DFT results

1. potassium thioarsenate (K3AsS4) in Pnma, no. 62: r²SCAN+rVV10 NLO coefficient d_powder 0.00 pm/V, largest nonlinear optical coefficient d with fundamental and second harmonic polarised in the same direction 0.00 pm/V
2. BaSi4O9 in P321: DFT-r2SCAN NLO coefficient d_powder 0.30 pm/V, largest nonlinear optical coefficient d with fundamental and second harmonic polarised in the same direction 0.44 pm/V, Miller's rule coefficient Δ 0.047 pm/V
3. hexagonal lithium cadmium borate: DFT-r2SCAN NLO coefficient d_powder 2.25 pm/V, largest nonlinear optical coefficient d with fundamental and second harmonic polarised in the same direction 3.26 pm/V, Miller's rule coefficient Δ 0.227 pm/V
4. BaCaAuBi in F-43m, no. 216: DFT-r2SCAN NLO coefficient d_powder 89.9 pm/V, largest nonlinear optical coefficient d with fundamental and second harmonic polarised in the same direction 123 pm/V, refr. index 4.72, Miller's rule coefficient Δ 0.009 pm/V
5. GaPSe2S2 in P222, no. 16: DFT-r2SCAN NLO coefficient d_powder 5.85 pm/V, largest nonlinear optical coefficient d with fundamental and second harmonic polarised in the same direction 7.99 pm/V, Miller's rule coefficient Δ 0.110 pm/V
6. B2AsP in P-4m2, no. 115: DFT-r2SCAN NLO coefficient d_powder 8.07 pm/V, largest nonlinear optical coefficient d with fundamental and second harmonic polarised in the same direction 11.0 pm/V, Miller's rule coefficient Δ 0.015 pm/V
7. bismuth scandate (BiScO3) in R3m, no. 160: DFT-r2SCAN NLO coefficient d_powder 7.37 pm/V, largest nonlinear optical coefficient d with fundamental and second harmonic polarised in the same direction 9.01 pm/V, Miller's rule coefficient Δ 0.136 pm/V
8. Mg3Si2O5(OH)4 in P31m: DFT-r2SCAN NLO coefficient d_powder 0.45 pm/V, largest nonlinear optical coefficient d with fundamental and second harmonic polarised in the same direction 0.96 pm/V, Miller's rule coefficient Δ 0.146 pm/V
9. ordered GeSe1.5S0.5 in Cm, no. 8: DFT-r2SCAN NLO coefficient d_powder 2.74 pm/V, largest nonlinear optical coefficient d with fundamental and second harmonic polarised in the same direction 4.63 pm/V, Miller's rule coefficient Δ 0.032 pm/V
10. LiC5H3O4N2·H2O in P1, no. 1: DFT-r2SCAN NLO coefficient d_powder 1.11 pm/V, largest nonlinear optical coefficient d with fundamental and second harmonic polarised in the same direction 2.08 pm/V, Miller's rule coefficient Δ 0.227 pm/V
11. Li3TaO4 in Pmn21: DFT-r2SCAN NLO coefficient d_powder 0.80 pm/V, largest nonlinear optical coefficient d with fundamental and second harmonic polarised in the same direction 0.92 pm/V, Miller's rule coefficient Δ 0.103 pm/V
12. selenium disulfide (SeS2) in C2, no. 5: DFT-r2SCAN NLO coefficient d_powder 10.5 pm/V, largest nonlinear optical coefficient d with fundamental and second harmonic polarised in the same direction 17.9 pm/V, Miller's rule coefficient Δ 0.087 pm/V
13. ZnGaON in Pmc21, no. 26: DFT-r2SCAN NLO coefficient d_powder 12.1 pm/V, largest nonlinear optical coefficient d with fundamental and second harmonic polarised in the same direction 20.5 pm/V, Miller's rule coefficient Δ 0.180 pm/V
14. MgHgCd2Se4 in I-42m: DFT-r2SCAN NLO coefficient d_powder 32.4 pm/V, largest nonlinear optical coefficient d with fundamental and second harmonic polarised in the same direction 44.2 pm/V, Miller's rule coefficient Δ 0.195 pm/V
15. YBiO2S in P3m1, no. 156: DFT-r2SCAN NLO coefficient d_powder 20.7 pm/V, largest nonlinear optical coefficient d with fundamental and second harmonic polarised in the same direction 30.9 pm/V, Miller's rule coefficient Δ 0.120 pm/V
16. 3R-tungsten diselenide in R3m, no. 160: DFT-r2SCAN NLO coefficient d_powder 15.1 pm/V, largest nonlinear optical coefficient d with fundamental and second harmonic polarised in the same direction 20.5 pm/V, Miller's rule coefficient Δ 0.012 pm/V
17. La5AgSe8 in I-4, no. 82: DFT-r2SCAN NLO coefficient d_powder 7.24 pm/V, largest nonlinear optical coefficient d with fundamental and second harmonic polarised in the same direction 9.90 pm/V, Miller's rule coefficient Δ 0.017 pm/V
18. K2CdSn in Cmcm, no. 63: DFT-r2SCAN NLO coefficient d_powder 0.00 pm/V, largest nonlinear optical coefficient d with fundamental and second harmonic polarised in the same direction 0.00 pm/V
19. SiSeS in Ima2: DFT-r2SCAN NLO coefficient d_powder 1.57 pm/V, largest nonlinear optical coefficient d with fundamental and second harmonic polarised in the same direction 3.04 pm/V, Miller's rule coefficient Δ 0.043 pm/V
20. BaAgPS4 in I-4, no. 82: DFT-r2SCAN NLO coefficient d_powder 16.9 pm/V, largest nonlinear optical coefficient d with fundamental and second harmonic polarised in the same direction 23.2 pm/V, Miller's rule coefficient Δ 0.363 pm/V
21. Li2PO2N in Cmc21, no. 36: DFT-r2SCAN NLO coefficient d_powder 0.50 pm/V, largest nonlinear optical coefficient d with fundamental and second harmonic polarised in the same direction 0.73 pm/V, Miller's rule coefficient Δ 0.078 pm/V
22. Ta9NbO25 in I-4: DFT-r2SCAN NLO coefficient d_powder 1.04 pm/V, largest nonlinear optical coefficient d with fundamental and second harmonic polarised in the same direction 1.42 pm/V, Miller's rule coefficient Δ 0.021 pm/V
23. La3Y13O24 in P1, no. 1: DFT-r2SCAN NLO coefficient d_powder 0.23 pm/V, largest nonlinear optical coefficient d with fundamental and second harmonic polarised in the same direction 0.35 pm/V, Miller's rule coefficient Δ 0.010 pm/V
24. Sr4SbPO in I4mm, no. 107: DFT-r2SCAN NLO coefficient d_powder 4.15 pm/V, largest nonlinear optical coefficient d with fundamental and second harmonic polarised in the same direction 5.65 pm/V, Miller's rule coefficient Δ 0.022 pm/V